| Crystal | Space group | Case | Functional | Result |
|---|---|---|---|---|
| LaMgZn2 | Fm-3m, #225 | (111) surface, half a plane of Mg termination above Zn | r2SCAN | Mg surface-atom displacement along the outward normal, referenced to the slab center -0.25 Å |
| galena (PbS) | Fm-3m | (210) surface, ending in PbS over PbS | r2SCAN+rVV10 | Pb surface-atom displacement along the outward normal, referenced to the slab center -0.20 Å; S surface-atom displacement along the outward normal, referenced to the slab center -0.18 Å |
| Cr3Al | Pm-3n, #223 | (111) surface, half a plane of Al termination above 3 Cr | r2SCAN | Al surface-atom displacement along the outward normal, referenced to the slab center -0.12 Å |
| Sr5CaTe6 | C2/m, #12 | (10-1) surface, Sr5CaTe6 termination above Sr5CaTe6 | r2SCAN+rVV10 | Te surface-atom displacement along the outward normal, referenced to the slab center 0.06 Å; Sr surface-atom displacement along the outward normal, referenced to the slab center -0.07 Å; Ca surface-atom displacement along the outward normal, referenced to the slab center -0.19 Å |
| K3YV2O8 | P-3m1, #164 | (01-12) surface, O termination above KO | r2SCAN | O surface-atom displacement along the outward normal, referenced to the slab center -0.04 Å |
| Zr5Mo | C2/m, #12 | (100) surface, Zr termination above Zr and ZrMo | r2SCAN | Zr surface-atom displacement along the outward normal, referenced to the slab center -0.14 Å |
| C10H14CdN4O4 | P-1, #2 | (001) surface, H termination above H and H | r2SCAN+rVV10 | H surface-atom displacement along the outward normal, referenced to the slab center -0.01 Å |
| YSc4Zn5 | P4/mmm, #123 | (110) surface, YSc4Zn5 termination above YSc4Zn5 | r2SCAN | Y surface-atom displacement along the outward normal, referenced to the slab center 0.26 Å; Sc surface-atom displacement along the outward normal, referenced to the slab center -0.06 Å |
| CaCN2 | Pnma, #62 | (100) surface, N termination above C | r2SCAN | N surface-atom displacement along the outward normal, referenced to the slab center -0.13 Å |
| Ta2O5 | Pbam | (021) surface, ending in O over TaO | r2SCAN | O surface-atom displacement along the outward normal, referenced to the slab center 0.45 Å |
| MnPO4 | Pnma, #62 | (010) surface, O termination above MnPO2 | r2SCAN+U | O surface-atom displacement along the outward normal, referenced to the slab center -0.17 Å |
| SrCrP2O7 | P2_1/c, #14 | (001) surface, O termination above Sr | r2SCAN+U | O surface-atom displacement along the outward normal, referenced to the slab center -0.47 Å |
| Yb2O2Se | P-3m1 | (10-10) surface, ending in half a plane of Se over YbO | r2SCAN | Se surface-atom displacement along the outward normal, referenced to the slab center 0.33 Å |
| Hf3Ge2 | P4/mbm, #127 | (100) surface, half a plane of Hf termination above Ge | r2SCAN | Hf surface-atom displacement along the outward normal, referenced to the slab center -0.16 Å |
| Nd3CuSnS7 | P6_3, #173 | (10-10) surface, half a plane of Cu termination above S | r2SCAN | Cu surface-atom displacement along the outward normal, referenced to the slab center -0.85 Å |
| hexagonal V2N | - | (0001) surface, half a plane of N termination above 3 V | r2SCAN | N surface-atom displacement along the outward normal, referenced to the slab center -0.28 Å |